Relaxed structures from a DFT study of an As vacancy near the interface of HfO2 on GaAs(110)

They can include metastable forms and reference structures, such as a clean host or a free molecule. Learned potentials proposed many of the starting structures, and made any amorphous part.

A periodic cell (As47Ga48H4Hf39O78, charge -4, net moment 1 μB), relaxed in r2SCAN:
216
Lattice="11.3358 0 0 0 12.0234 0 -0.0142 0.5917 27.5038" pbc="T T T"
As 7.145 0.21 0.046
Ga 8.483 2.346 0.094
As 6.905 4.36 0.226
As 1.269 0.108 0.357
As 1.332 4.042 0.447
Ga 2.842 2.053 0.454
Ga 8.712 10.403 0.494
Ga 8.49 6.163 0.6
Ga 2.698 10.154 0.578
As 1.329 8.074 0.735
As 7.349 8.34 0.655
Ga 2.661 6.014 0.802
Ga 5.917 0.219 2.227
As 4.327 2.131 2.419
As 9.853 2.149 2.366
Ga 5.707 4.179 2.378
As 4.34 10.27 2.397
Ga 0.048 0.222 2.479
Ga 11.324 4.069 2.497
As 9.946 6.131 2.55
As 4.348 6.212 2.523
Ga 5.717 8.257 2.515
As 9.973 10.243 2.584
Ga 11.267 8.189 2.706
As 7.086 0.191 4.43
Ga 2.936 2.174 4.445
Ga 8.56 2.162 4.433
As 1.48 4.174 4.443
As 7.088 4.151 4.432
Ga 2.898 10.244 4.446
As 1.461 0.21 4.484
Ga 2.876 6.203 4.514
Ga 8.479 6.165 4.507
As 7.104 8.21 4.525
Ga 8.505 10.237 4.545
As 1.471 8.221 4.577
Ga 0.03 4.203 6.437
Ga 0.028 0.202 6.509
Ga 5.692 0.189 6.467
As 4.264 2.185 6.48
As 9.938 2.202 6.455
Ga 5.677 4.188 6.46
As 4.26 6.207 6.535
As 9.93 6.206 6.473
Ga 5.673 8.219 6.524
As 4.251 10.22 6.496
As 9.931 10.224 6.543
Ga 0.014 8.224 6.559
Ga 8.509 2.192 8.447
As 1.424 4.22 8.432
As 1.39 0.201 8.545
As 7.081 0.191 8.494
Ga 2.825 2.198 8.478
As 7.078 4.196 8.462
Ga 8.485 6.206 8.468
As 7.078 8.227 8.519
Ga 2.831 10.245 8.536
Ga 2.826 6.233 8.562
As 1.397 8.241 8.566
Ga 8.517 10.228 8.575
As 9.936 2.201 10.418
Ga 0.016 4.213 10.434
Ga 5.683 0.241 10.546
As 4.206 2.2 10.453
Ga 5.613 4.205 10.465
As 9.887 6.21 10.451
Ga 5.614 8.282 10.517
As 4.241 6.239 10.56
Ga 11.286 8.204 10.582
As 4.199 10.274 10.556
Ga 11.32 12.199 10.613
As 9.837 10.234 10.653
Ga 8.354 2.229 12.269
Ga 8.327 6.319 12.348
As 1.51 4.129 12.353
As 7.038 4.27 12.433
As 1.427 8.121 12.538
As 6.933 8.313 12.543
Ga 2.782 10.187 12.643
As 1.417 12.24 12.626
As 6.827 0.382 12.703
Ga 3.034 2.147 12.662
Ga 2.918 6.116 12.688
Ga 8.283 10.365 12.666
Ga 11.25 4.446 14.123
As 9.966 2.306 14.153
As 9.672 6.271 14.341
Ga 4.727 1.617 14.411
Ga 11.18 8.215 14.39
Ga 5.654 3.941 14.494
Ga 5.483 8.217 14.581
Ga 11.162 12.223 14.552
As 9.795 10.217 14.693
As 4.297 6.04 14.753
As 3.658 9.787 14.8
H 8.944 2.361 15.261
O 1.011 4.905 15.499
H 6.505 8.324 15.757
O 6.334 11.228 15.808
O 7.172 4.106 16.045
O 0.39 7.97 16.299
O 0.16 0.709 16.437
Hf 4.482 11.764 16.443
Hf 8.421 5.592 16.669
Hf 1.625 6.205 16.733
O 9.6 4.033 17.056
O 8.67 7.914 17.179
O 3.14 1.158 17.343
Hf 10.275 9.063 17.316
Hf 7.375 11.707 17.323
O 5.901 1.155 17.405
O 8.56 1.465 17.467
Hf 10.485 2.333 17.494
O 6.553 6.269 17.46
O 2.705 10.713 17.522
Hf 6.859 2.835 17.589
O 2.933 4.812 17.58
O 3.245 7.398 17.63
O 9.079 10.702 17.822
O 5.088 3.744 17.868
Hf 4.65 5.889 17.94
Hf 1.36 12.185 18.002
O 1.12 2.443 18.165
O 0.495 5.652 18.189
O 5.414 10.453 18.16
Hf 3.201 2.95 18.342
Hf 3.594 9.225 18.459
O 8.748 5.9 18.695
O 0.126 10.335 18.683
Hf 7.469 7.561 18.864
O 10.823 0.903 19.056
O 10.517 7.899 19.057
O 5.293 7.833 19.22
O 7.344 11.843 19.42
O 7.19 3.205 19.604
O 10.447 3.476 19.643
Hf 10.564 5.87 19.61
Hf 9.392 11.65 19.653
O 2.12 8.848 19.85
O 1.965 0.687 19.947
O 4.898 5.264 19.938
O 7.668 9.292 19.854
O 4.375 2.097 20.007
O 2.256 3.723 20.025
Hf 6.064 10.449 20.129
O 3.903 10.426 20.217
Hf 0.161 9.037 20.35
Hf 0.716 2.371 20.421
O 7.277 6.814 20.767
O 8.998 1.254 20.925
Hf 8.803 3.374 20.891
Hf 5.535 3.468 20.89
O 0.652 6.412 21.046
O 10.218 10.527 21.085
Hf 3.535 0.523 21.189
O 9.431 5.267 21.229
Hf 5.271 6.868 21.168
Hf 2.262 5.159 21.515
O 3.301 7.045 21.483
O 5.502 11.929 21.468
O 10.001 7.981 21.724
Hf 3.086 9.156 21.744
O 5.263 8.897 21.771
O 0.125 1.261 22.077
O 0.89 3.681 22.085
O 7.214 4.347 22.052
O 4.089 4.242 22.18
O 1.113 8.91 22.25
O 2.882 1.812 22.535
Hf 8.21 6.312 22.525
O 7.955 11.194 22.494
O 5.905 2.26 22.56
O 3.071 11.056 22.602
O 9.319 2.948 22.795
Hf 9.27 9.613 22.766
Hf 9.573 0.82 22.884
O 5.863 6.559 23.102
Hf 0.195 7.218 23.073
O 7.734 8.361 23.262
Hf 6.333 12.258 23.264
O 1.759 5.853 23.356
O 9.998 6.031 23.627
Hf 0.917 2.388 23.708
Hf 5.794 8.654 23.823
O 10.238 11.118 23.805
Hf 4.207 3.022 23.872
Hf 7.594 3.235 23.925
O 3.544 8.8 23.918
O 7.87 1.216 24.086
O 10.259 8.578 24.218
O 5.594 10.617 24.2
O 4.646 0.971 24.432
O 7.772 5.405 24.425
Hf 3.475 11.421 24.55
O 10.707 1.433 24.622
O 3.989 5.061 24.717
O 1.763 12.454 24.696
O 2.427 3.204 24.779
O 5.892 3.554 24.903
O 0.185 4.213 24.906
Hf 5.805 5.706 25.141
O 0.918 7.266 25.169
Hf 2.036 5.237 25.265
Hf 9.807 5.066 25.39
O 0.998 9.86 25.366
Hf 0.02 11.686 25.416
O 5.7 7.655 25.501
O 8.791 3.387 25.572
Hf 2.589 8.538 25.657
Hf 10.76 8.579 26.106
O 3.466 10.319 26.303
O 3.139 6.762 26.427
O 9.729 6.821 26.567
O 10.036 10.437 26.621
H 3.859 2.626 26.783
H 6.423 8.904 26.968

A periodic cell (As47Ga48H4Hf39O78, charge -4, net moment 1 μB), relaxed in r2SCAN:
216
Lattice="11.3358 0 0 0 12.0234 0 -0.0142 0.5917 27.5038" pbc="T T T"
As 7.116 0.171 0.043
Ga 8.487 2.292 0.079
As 6.931 4.332 0.246
As 1.23 0.109 0.347
Ga 2.832 2.037 0.474
As 1.335 4.033 0.457
Ga 8.7 10.393 0.498
Ga 8.51 6.137 0.624
Ga 2.648 10.16 0.59
As 1.258 8.091 0.712
As 7.366 8.308 0.672
Ga 2.614 6.047 0.796
Ga 5.9 0.163 2.225
As 9.858 2.103 2.386
Ga 5.716 4.122 2.389
As 4.324 10.211 2.398
Ga 0.055 0.185 2.498
As 4.323 2.077 2.457
Ga 0.012 4.01 2.519
As 4.341 6.158 2.502
Ga 5.715 8.199 2.512
As 9.973 6.072 2.568
As 9.98 10.202 2.587
Ga 11.268 8.144 2.723
As 7.103 0.107 4.415
As 1.484 0.124 4.511
Ga 2.967 2.084 4.519
Ga 8.584 2.079 4.46
As 1.508 4.078 4.474
As 7.1 4.061 4.456
Ga 2.907 6.106 4.52
Ga 8.502 6.067 4.521
As 7.128 8.121 4.512
Ga 2.914 10.152 4.463
Ga 8.524 10.155 4.544
As 1.494 8.123 4.584
Ga 5.723 12.092 6.447
As 9.968 2.077 6.497
Ga 0.081 4.061 6.484
Ga 5.725 4.055 6.505
As 4.31 6.074 6.537
As 9.966 6.064 6.49
Ga 5.71 8.1 6.507
As 4.281 10.097 6.51
As 9.983 10.099 6.53
As 4.3 2.06 6.58
Ga 0.047 8.082 6.568
Ga 0.072 12.112 6.55
As 7.151 12.052 8.441
Ga 8.576 2.034 8.514
As 1.476 4.034 8.492
As 7.123 4.031 8.526
Ga 8.534 6.041 8.488
As 7.14 8.074 8.483
Ga 2.903 2.033 8.644
Ga 2.883 6.045 8.56
As 1.461 8.047 8.562
Ga 2.861 10.076 8.555
Ga 8.594 10.069 8.559
As 1.448 12.077 8.601
Ga 5.644 8.078 10.434
Ga 5.704 12.05 10.419
As 9.991 2.008 10.519
Ga 0.095 4.025 10.521
Ga 5.644 4.003 10.528
As 9.965 5.99 10.453
As 4.268 6.042 10.57
Ga 0.053 7.988 10.588
As 10.04 10.04 10.574
As 4.228 10.063 10.575
As 4.264 1.987 10.694
Ga 0.151 12.05 10.74
Ga 8.414 6.018 12.339
As 7.099 8.036 12.346
Ga 8.392 2.097 12.38
As 1.576 3.832 12.436
As 7.133 11.986 12.389
Ga 8.54 10.017 12.516
As 6.972 4.042 12.562
As 1.471 7.91 12.596
Ga 2.901 5.875 12.679
Ga 2.899 9.87 12.761
As 1.62 12.038 12.805
Ga 3.425 1.829 13.195
Ga 5.264 11.552 13.921
Ga 0.034 4.486 14.141
As 9.994 2.297 14.238
As 9.713 6.216 14.351
Ga 5.791 7.645 14.365
Ga 11.177 8.171 14.406
As 9.846 10.185 14.626
Ga 11.202 12.232 14.575
Ga 5.622 3.829 14.739
As 4.228 5.851 14.755
As 4.298 9.532 14.755
H 7.101 7.311 15.286
H 9.033 2.157 15.413
O 1.086 5.061 15.521
O 6.252 11.986 15.583
Hf 4.75 1.404 15.743
O 7.073 4.437 15.993
O 0.321 8.072 16.327
O 0.102 0.85 16.429
Hf 8.266 5.916 16.637
Hf 1.541 6.356 16.831
O 3.196 1.53 17.073
O 9.133 4.072 17.241
O 8.548 8.132 17.215
Hf 10.151 9.259 17.273
Hf 6.914 11.639 17.439
O 6.002 1.478 17.457
O 6.456 6.526 17.479
O 2.508 10.855 17.531
Hf 10.438 2.595 17.6
Hf 7.084 3.134 17.611
O 3.197 7.624 17.615
O 8.785 10.87 17.624
O 5.133 3.957 17.841
O 2.878 5.049 17.751
Hf 1.436 0.461 17.862
O 8.682 1.59 17.876
Hf 4.603 6.107 18.04
O 1.176 2.68 18.105
O 0.277 5.67 18.122
O 5.61 10.312 18.185
Hf 3.264 3.179 18.377
Hf 3.6 9.509 18.364
O 11.114 10.593 18.65
O 8.692 6.15 18.692
Hf 7.369 7.724 18.952
O 10.606 8.092 19.002
O 10.961 1.119 19.061
O 5.212 7.844 19.311
Hf 9.37 11.924 19.363
O 7.253 11.966 19.467
O 10.46 3.614 19.633
Hf 10.504 6.122 19.628
O 7.159 3.441 19.652
O 2.052 0.882 19.83
O 2.033 9.183 19.821
O 4.39 2.242 20.016
O 4.808 5.328 20.009
O 7.721 9.369 19.993
O 2.274 3.849 20.064
O 4.023 10.544 20.18
Hf 0.056 9.351 20.326
Hf 0.747 2.513 20.379
Hf 6.175 10.572 20.415
O 8.982 1.395 20.846
O 7.187 6.879 20.816
Hf 8.808 3.504 20.869
Hf 5.523 3.572 20.959
O 0.626 6.452 21.072
O 10.048 10.833 21.053
Hf 3.498 0.66 21.189
O 9.37 5.411 21.19
Hf 5.188 6.931 21.23
O 3.211 7.18 21.457
O 5.409 12.14 21.533
Hf 2.246 5.256 21.553
O 10.017 8.164 21.608
Hf 3.035 9.282 21.667
O 5.206 8.966 21.838
O 0.204 1.331 22.01
O 0.873 3.778 22.101
O 7.221 4.407 22.115
O 1.063 9.054 22.211
O 4.079 4.349 22.259
O 7.51 10.963 22.309
O 2.865 1.933 22.553
O 5.882 2.36 22.635
Hf 8.128 6.349 22.557
Hf 9.12 9.696 22.644
O 3.015 11.16 22.552
Hf 9.674 0.922 22.717
O 9.342 3.033 22.762
Hf 0.168 7.349 23.016
O 5.803 6.598 23.159
O 7.688 8.355 23.278
Hf 6.259 12.314 23.317
O 1.763 5.982 23.386
O 9.97 6.132 23.57
Hf 0.941 2.468 23.691
O 10.015 11.199 23.753
O 7.913 1.197 23.928
Hf 4.209 3.089 23.933
Hf 7.603 3.238 23.921
Hf 5.755 8.728 23.865
O 3.479 8.933 23.932
O 10.172 8.675 24.136
O 5.525 10.676 24.288
O 4.575 1.011 24.45
O 10.701 1.492 24.52
O 7.766 5.449 24.451
Hf 3.408 11.436 24.535
O 1.703 12.486 24.677
O 2.405 3.259 24.822
O 3.985 5.086 24.808
O 5.921 3.597 24.941
O 0.171 4.29 24.873
O 0.827 7.354 25.143
Hf 5.804 5.75 25.173
Hf 9.786 5.141 25.323
Hf 2.005 5.296 25.269
O 0.912 9.931 25.318
Hf 11.259 11.735 25.351
O 5.653 7.7 25.532
O 8.811 3.425 25.555
Hf 2.505 8.602 25.642
Hf 10.672 8.629 26.023
O 3.381 10.363 26.31
O 3.054 6.828 26.41
O 9.701 6.84 26.545
O 9.977 10.494 26.58
H 3.868 2.599 26.819
H 6.454 8.839 26.974

A periodic cell (As47Ga48H4Hf39O78, charge -3), relaxed in r2SCAN:
216
Lattice="11.3358 0 0 0 12.0234 0 -0.0142 0.5917 27.5038" pbc="T T T"
As 7.045 0.125 0.015
Ga 8.205 2.291 0.092
As 1.263 0.108 0.329
As 6.876 4.385 0.261
Ga 2.823 2.058 0.438
As 1.308 4.048 0.419
Ga 8.702 10.375 0.458
Ga 8.495 6.171 0.601
As 7.322 8.327 0.643
Ga 2.677 10.146 0.565
As 1.301 8.078 0.719
Ga 2.629 6.025 0.785
Ga 5.843 0.202 2.227
As 9.794 2.191 2.199
Ga 0 0.236 2.412
As 4.286 2.138 2.413
Ga 5.652 4.195 2.403
As 4.299 10.257 2.388
Ga 11.291 4.103 2.453
As 4.299 6.22 2.51
Ga 5.687 8.254 2.51
As 9.924 6.157 2.552
As 9.933 10.258 2.558
Ga 11.245 8.213 2.689
Ga 8.488 2.179 4.32
As 1.395 0.232 4.441
As 7.042 0.194 4.398
Ga 2.887 2.181 4.432
As 1.426 4.176 4.416
As 7.044 4.173 4.424
Ga 2.841 10.263 4.425
Ga 2.822 6.21 4.497
Ga 8.444 6.18 4.506
As 7.064 8.218 4.517
Ga 8.465 10.243 4.525
As 1.429 8.234 4.565
Ga 5.644 0.205 6.448
As 9.883 2.207 6.354
Ga 11.314 4.208 6.414
Ga 11.312 0.211 6.479
As 4.213 2.196 6.462
Ga 5.626 4.198 6.455
As 4.209 6.215 6.51
As 9.889 6.217 6.469
Ga 5.617 8.233 6.511
Ga 11.306 8.236 6.548
As 4.2 10.241 6.467
As 9.883 10.232 6.523
Ga 8.456 2.201 8.38
As 1.37 4.224 8.412
As 7.032 4.205 8.445
As 1.333 0.213 8.52
As 7.034 0.201 8.466
Ga 2.775 2.205 8.464
Ga 2.774 6.24 8.539
Ga 8.434 6.219 8.463
As 7.023 8.237 8.505
As 1.351 8.252 8.55
Ga 2.782 10.26 8.513
Ga 8.464 10.235 8.559
As 4.161 2.207 10.435
As 9.874 2.214 10.368
Ga 11.291 4.222 10.414
As 9.833 6.222 10.449
Ga 5.64 0.25 10.531
Ga 5.572 4.21 10.457
As 4.198 6.242 10.527
Ga 5.57 8.289 10.517
As 4.156 10.284 10.527
Ga 11.231 8.216 10.563
As 9.782 10.242 10.638
Ga 11.257 12.212 10.591
Ga 8.308 2.241 12.248
As 1.449 4.132 12.334
As 6.983 4.28 12.435
Ga 8.284 6.319 12.363
As 1.381 8.126 12.504
Ga 2.966 2.146 12.629
Ga 2.861 6.122 12.637
As 6.883 8.315 12.557
Ga 2.721 10.205 12.595
As 1.351 12.252 12.603
As 6.788 0.39 12.687
Ga 8.241 10.367 12.669
Ga 11.215 4.428 14.131
As 9.914 2.291 14.157
Ga 4.669 1.685 14.364
As 9.641 6.258 14.363
Ga 11.173 8.195 14.389
Ga 5.606 3.989 14.518
Ga 5.388 8.229 14.577
Ga 11.137 12.227 14.581
As 4.187 6.063 14.721
As 9.786 10.205 14.696
As 3.593 9.847 14.755
H 8.877 2.339 15.255
O 0.966 4.854 15.53
H 6.391 8.323 15.774
O 6.321 11.186 15.814
O 7.07 4.171 15.991
O 0.413 7.928 16.282
Hf 4.503 11.81 16.334
O 0.168 0.729 16.464
Hf 8.365 5.608 16.69
Hf 1.649 6.165 16.722
O 9.223 3.85 17.235
O 8.68 7.938 17.192
O 3.204 1.177 17.331
O 6.024 1.202 17.325
Hf 10.304 9.069 17.29
Hf 7.308 11.614 17.399
O 6.571 6.305 17.478
O 2.805 10.733 17.534
Hf 10.493 2.32 17.589
Hf 7.039 2.862 17.582
O 2.996 4.791 17.573
O 8.655 1.327 17.661
O 3.282 7.388 17.664
O 5.2 3.735 17.935
O 9.065 10.65 17.866
Hf 4.686 5.877 17.994
Hf 1.421 12.196 17.994
O 1.18 2.438 18.182
O 0.478 5.575 18.158
O 5.558 10.414 18.223
Hf 3.299 2.935 18.346
Hf 3.671 9.233 18.466
O 0.19 10.358 18.624
O 8.797 5.952 18.697
Hf 7.509 7.592 18.896
O 10.616 7.917 19.029
O 10.912 0.914 19.103
O 5.333 7.814 19.26
O 7.356 11.848 19.503
O 7.263 3.219 19.645
Hf 10.612 5.909 19.615
Hf 9.405 11.71 19.618
O 10.507 3.461 19.66
O 2.179 8.876 19.849
O 2.033 0.671 19.948
O 4.449 2.067 20.042
O 2.343 3.709 20.032
O 4.914 5.253 19.982
O 7.72 9.268 19.966
O 3.977 10.424 20.237
Hf 6.127 10.443 20.224
Hf 0.213 9.1 20.312
Hf 0.794 2.367 20.42
O 7.311 6.776 20.777
Hf 5.602 3.449 20.9
Hf 8.868 3.377 20.927
O 9.038 1.278 20.96
O 0.722 6.378 21.043
O 10.242 10.564 21.042
Hf 3.582 0.507 21.209
O 9.48 5.275 21.226
Hf 5.314 6.86 21.193
Hf 2.334 5.139 21.516
O 3.346 7.046 21.503
O 5.533 11.927 21.549
O 10.074 7.993 21.672
Hf 3.129 9.151 21.749
O 5.309 8.886 21.812
O 0.174 1.265 22.085
O 0.961 3.676 22.091
O 7.278 4.333 22.102
O 4.158 4.221 22.211
O 1.153 8.921 22.232
Hf 8.243 6.285 22.53
O 7.985 11.193 22.522
O 2.94 1.8 22.561
O 6.004 2.263 22.618
O 3.105 11.041 22.621
Hf 9.307 9.609 22.718
Hf 9.627 0.819 22.893
O 9.376 2.965 22.864
Hf 0.247 7.22 23.03
O 5.934 6.532 23.128
O 7.779 8.348 23.25
Hf 6.39 12.256 23.324
O 1.815 5.859 23.355
O 10.041 6.04 23.608
Hf 0.964 2.384 23.709
Hf 5.848 8.656 23.846
O 10.293 11.107 23.773
Hf 4.256 3.008 23.897
O 3.589 8.788 23.933
Hf 7.645 3.208 23.977
O 7.944 1.206 24.153
O 10.286 8.572 24.179
O 5.64 10.607 24.248
O 4.691 0.966 24.466
O 7.857 5.352 24.459
O 10.748 1.429 24.631
Hf 3.514 11.417 24.561
O 4.036 5.055 24.739
O 1.799 12.442 24.706
O 2.467 3.206 24.784
O 5.945 3.545 24.949
O 0.219 4.209 24.887
Hf 5.848 5.697 25.125
O 0.932 7.257 25.154
Hf 2.07 5.238 25.251
Hf 9.862 5.097 25.37
O 1.009 9.845 25.359
Hf 0.047 11.678 25.402
O 5.747 7.635 25.514
Hf 2.602 8.532 25.646
O 8.841 3.411 25.804
Hf 10.771 8.579 26.067
O 3.47 10.311 26.31
O 3.151 6.763 26.428
O 9.759 6.792 26.567
O 10.027 10.428 26.589
H 3.859 2.632 26.785
H 6.398 8.884 26.957

A periodic cell (As47Ga48H4Hf39O78, charge -3), relaxed in r2SCAN:
216
Lattice="11.3358 0 0 0 12.0234 0 -0.0142 0.5917 27.5038" pbc="T T T"
As 7.044 0.13 0.021
Ga 8.222 2.288 0.083
As 1.227 0.117 0.302
As 6.896 4.378 0.28
As 1.301 4.053 0.431
Ga 2.808 2.058 0.454
Ga 8.693 10.379 0.462
Ga 8.509 6.165 0.615
Ga 2.634 10.157 0.575
As 1.249 8.094 0.71
As 7.329 8.32 0.652
Ga 2.597 6.052 0.784
Ga 5.835 0.197 2.237
As 9.796 2.185 2.21
Ga 0.001 0.234 2.407
As 4.278 2.13 2.441
Ga 5.652 4.184 2.414
As 4.288 10.248 2.387
Ga 11.301 4.089 2.475
As 4.292 6.213 2.499
Ga 5.684 8.244 2.51
As 9.935 6.145 2.57
As 9.932 10.256 2.562
Ga 11.241 8.21 2.707
Ga 8.492 2.164 4.33
As 1.412 0.215 4.434
As 7.046 0.177 4.41
As 1.441 4.154 4.44
As 7.045 4.157 4.443
Ga 2.857 10.244 4.443
Ga 2.906 2.163 4.488
Ga 2.832 6.192 4.501
Ga 8.455 6.158 4.522
As 7.074 8.2 4.516
Ga 8.474 10.229 4.53
As 1.441 8.217 4.577
As 9.896 2.18 6.363
Ga 0.006 4.17 6.448
Ga 0.002 0.189 6.467
Ga 5.668 0.178 6.476
As 4.239 2.168 6.534
Ga 5.64 4.179 6.484
As 4.223 6.191 6.513
As 9.913 6.183 6.487
Ga 5.639 8.202 6.511
As 4.221 10.213 6.492
As 9.907 10.206 6.522
Ga 11.327 8.206 6.57
Ga 8.461 2.191 8.383
As 1.42 4.164 8.444
As 1.368 0.185 8.501
As 7.041 4.185 8.479
Ga 2.804 6.191 8.55
Ga 8.482 6.177 8.495
As 7.054 8.197 8.503
Ga 2.809 10.222 8.547
As 7.067 12.192 8.491
Ga 2.839 2.158 8.584
As 1.388 8.205 8.575
Ga 8.491 10.195 8.555
As 9.857 2.215 10.372
Ga 0.053 4.142 10.475
Ga 5.604 4.133 10.517
As 9.937 6.142 10.459
As 4.233 6.177 10.534
Ga 5.582 8.221 10.495
Ga 11.231 12.231 10.498
As 4.185 2.142 10.621
Ga 11.308 8.18 10.616
As 9.854 10.195 10.601
As 4.2 10.25 10.568
Ga 5.693 12.24 10.573
Ga 8.324 2.193 12.295
As 1.572 4.021 12.403
Ga 8.387 6.152 12.357
As 7.056 8.197 12.417
As 1.282 0.309 12.478
As 6.942 4.176 12.542
Ga 2.65 10.309 12.549
Ga 2.91 6.068 12.643
As 1.49 8.127 12.576
Ga 8.355 10.312 12.611
As 6.878 12.292 12.713
Ga 3.145 1.968 13.02
As 9.947 2.333 14.172
Ga 0.001 4.46 14.152
As 9.751 6.248 14.343
Ga 11.21 8.216 14.402
Ga 5.95 7.588 14.527
Ga 11.169 12.264 14.524
As 9.847 10.213 14.645
Ga 5.545 3.728 14.693
As 4.208 5.918 14.747
As 3.034 10.892 14.867
Ga 5.062 9.759 15.145
H 7.291 7.016 15.217
H 8.941 2.32 15.309
Hf 4.703 1.009 15.504
O 1.068 4.961 15.553
O 5.981 11.35 15.697
O 7.079 4.308 15.986
O 0.37 8.016 16.322
O 0.159 0.873 16.392
Hf 8.298 5.814 16.616
Hf 1.62 6.283 16.8
O 3.376 1.44 17.019
O 6.219 1.374 17.037
O 9.187 3.986 17.208
O 8.585 8.068 17.218
Hf 10.199 9.181 17.271
O 6.506 6.46 17.476
Hf 6.951 11.52 17.472
Hf 10.534 2.531 17.582
Hf 7.177 3.031 17.591
O 3.267 7.552 17.646
O 8.815 10.802 17.629
O 2.99 4.95 17.687
Hf 1.556 0.45 17.786
O 2.573 10.789 17.753
O 8.797 1.528 17.928
O 5.252 3.842 17.893
O 1.293 2.623 18.069
Hf 4.673 6.031 18.069
O 0.414 5.617 18.159
Hf 3.38 3.091 18.348
O 5.642 10.215 18.289
Hf 3.636 9.395 18.513
O 8.758 6.064 18.673
O 11.108 10.497 18.669
O 11.081 1.042 19.032
Hf 7.44 7.647 18.957
O 10.652 8.012 19.01
O 5.273 7.753 19.344
Hf 9.452 11.879 19.339
O 7.285 11.911 19.466
O 10.546 3.543 19.623
Hf 10.575 6.046 19.617
O 7.25 3.34 19.665
O 2.166 0.852 19.784
O 2.078 9.072 19.902
O 4.497 2.145 20.019
O 2.381 3.786 20.046
O 4.882 5.25 20.024
O 7.773 9.293 20.018
Hf 0.09 9.276 20.341
O 4.072 10.46 20.288
Hf 0.848 2.45 20.353
Hf 6.241 10.503 20.461
O 9.065 1.33 20.85
O 7.259 6.794 20.824
Hf 8.893 3.432 20.879
Hf 5.608 3.492 20.954
O 0.69 6.386 21.079
O 10.098 10.78 21.07
Hf 3.56 0.572 21.191
O 9.449 5.34 21.195
Hf 5.26 6.85 21.255
Hf 2.317 5.187 21.543
O 3.285 7.103 21.491
O 10.072 8.097 21.614
O 5.475 12.094 21.565
Hf 3.082 9.203 21.756
O 5.276 8.879 21.877
O 0.281 1.271 21.996
O 0.954 3.712 22.084
O 7.302 4.328 22.134
O 4.162 4.28 22.267
O 1.103 8.995 22.261
O 7.553 10.889 22.333
O 2.949 1.863 22.557
Hf 8.199 6.267 22.562
Hf 9.176 9.633 22.646
O 3.064 11.103 22.597
Hf 9.755 0.856 22.713
O 5.993 2.306 22.68
O 9.403 2.969 22.8
Hf 0.224 7.279 23.017
O 5.906 6.51 23.178
O 7.755 8.281 23.291
Hf 6.329 12.256 23.349
O 1.822 5.92 23.387
O 10.027 6.069 23.59
Hf 1.01 2.408 23.677
O 10.071 11.14 23.757
Hf 4.276 3.035 23.94
Hf 5.838 8.677 23.884
O 7.993 1.125 23.969
Hf 7.666 3.158 23.954
O 3.537 8.858 23.955
O 10.215 8.614 24.137
O 5.581 10.618 24.32
O 4.647 0.97 24.48
O 10.762 1.445 24.511
O 7.866 5.325 24.474
Hf 3.469 11.41 24.56
O 1.756 12.443 24.689
O 2.463 3.218 24.806
O 4.046 5.038 24.824
O 0.219 4.23 24.872
O 5.988 3.537 24.972
Hf 5.867 5.691 25.154
O 0.866 7.3 25.15
Hf 2.057 5.251 25.261
O 0.938 9.883 25.323
Hf 11.304 11.693 25.349
Hf 9.853 5.101 25.351
O 5.722 7.63 25.54
Hf 2.533 8.561 25.648
O 8.864 3.374 25.781
Hf 10.702 8.596 26.017
O 3.403 10.328 26.324
O 3.092 6.796 26.418
O 9.733 6.792 26.553
O 9.986 10.461 26.57
H 3.862 2.631 26.816
H 6.41 8.855 26.961
